Simulation summary

crystal	space group	theory	result
MoTa2	C2/m, No. 12	r²SCAN	density of states within about 0.2 eV of the Fermi level 0.927 states/eV per atom; mean Fermi velocity 4.845 10⁵ m/s; Drude plasma energy (mean over directions) 6.718 eV; resistivity times mean free path, ρλ (mean over directions) 6.853 10⁻¹⁶ Ω m²
Al2C3Ta	P-3m1, No. 164	BEEF-vdW	density of states within about 0.2 eV of the Fermi level 0.307 states/eV per atom